Calculated properties

formula & case & functional & remark & Ir-Ir bond length (min) [angstrom] & length of the longest iridium–iridium bond [angstrom] & substrate–adsorbate bond distance d(Ir–C) [angstrom] & substrate–adsorbate bond distance d(Ir–Co) [angstrom] \\
\hline
clean Ir(111) & surface Ir atom (bonded to 9 Ir, and to C and Co of the adsorbate; 0.3 Å above the adsorbate-free surface's top heavy atom; one of 2 alike) beside reacted dicobalt hexacarbonyl tert-butylacetylene (split into C10H9Co2O4 (on Ir), 2 × CO (on Ir) and H (on Ir)), θ = 0.63 nm⁻² & r2SCAN+rVV10 & other products may be lower & 2.71 & 2.91 & 1.84 & 2.85 \\